{"compound": "LaScTaNbO8", "space_group": "C2", "method": "GGA-PBEsol", "remark": "doubtful: it includes the strain energy of another functional's geometry", "energy of mixing from LaScNb2O8 and LaScTa2O8 in the C2 structure [meV/atom]": 0.536}